First-principles data

Mg2CdZn2S5 in Cm | r²SCAN+rVV10 | E_f: -1.2 eV atom⁻¹
FeNb₃Se₆ in P6₃22 | r²SCAN | E_f: -0.9 eV atom⁻¹
YZr₂Ga in Cmcm | r²SCAN | E_f: -0.4 eV atom⁻¹
Sb₆O₈Se in R3̄ | HSE06 | E_f: -1.1 eV atom⁻¹
La₃CuSiSe₇ in P6₃ | r²SCAN | E_f: -1.7 eV atom⁻¹
Mg₃CdSe₄ in P4̄3m | r²SCAN | E_f: -1.3 eV atom⁻¹
Y₃AcBi₈Ta₄O₂₈ in P2/m | r²SCANh | E_f: -2.4 eV atom⁻¹
MgZr3N in Pm-3m | r²SCAN | E_f: -0.8 eV atom⁻¹
NiPt5 in Cmmm | r²SCAN | E_f: -0.1 eV atom⁻¹
La₃Ni₃Sb₄ in I4̄3d | r²SCAN | E_f: -0.9 eV atom⁻¹
Zr₃NbC₂N₂ in R3̄m | r²SCAN | E_f: -1.4 eV atom⁻¹
TiNi₃Si₂ in C2/m | r²SCAN | E_f: -0.6 eV atom⁻¹
Pb24Ti7GeO40 in P1 | r²SCANh | E_f: -1.9 eV atom⁻¹
MgHgTeSe in R3m | r²SCAN+rVV10 | E_f: -0.7 eV atom⁻¹
Sr₃Cu₄Ge₄ in Immm | r²SCAN | E_f: -0.3 eV atom⁻¹
Cd₄ZnTe₅ in R3m | HSE06 | E_f: -0.6 eV atom⁻¹
Cu2Mg11O13 in C2/m | r²SCAN | E_f: -2.6 eV atom⁻¹
TeSeO₄ in Ima2 | r²SCANh | E_f: -0.9 eV atom⁻¹
Ni₃Ru₂ in Cmcm | r²SCAN | E_f: 0.1 eV atom⁻¹
cadmium phosphorus triselenide (Cd₂P₂Se₆) in R3̄ | vdW-DF-cx | E_f: -0.3 eV atom⁻¹
magnesium methanide (Mg₂C) in Fm3̄m | r²SCAN | E_f: 0.2 eV atom⁻¹
Sc₆Sn₂O in P3̄m1 | r²SCAN | E_f: -1.2 eV atom⁻¹
AgMg₂AlSe₄ in Pmn2₁ | r²SCAN+rVV10 | E_f: -1.1 eV atom⁻¹
lithium bismuthate (LiBiO₃) in Pccn | r²SCAN | E_f: -1.3 eV atom⁻¹